First-principles data

crystal  space group  case  theory  remark  result
SrV$_2$P$_4$O$_{14}$  P-1, no. 2  -  HSE06  -  calculated occupied-unoccupied gap 3.222 eV; highest spin moment of any atom 1.653 Bohr magnetons
Al$_3$NP$_2$  P3m1, no. 156  neutral phosphorus antisite on the aluminum site (site 2 of 6), relative to the pure elements, supercell of 36 atoms  HSE06  doubtful: it includes the strain energy of another functional's geometry  defect formation energy 2.6 eV
TaWN  P31m, no. 157  -  HSE06  -  electronic DOS in a window of about ±0.2 eV centered on the Fermi energy 0.347 states/eV per atom
Co$_4$NiAl$_5$ (110) surface  P4/mmm, no. 123  6.0 Å thick  HSE06  -  electronic DOS in a window of about ±0.2 eV centered on the Fermi energy 0.263 states/eV per atom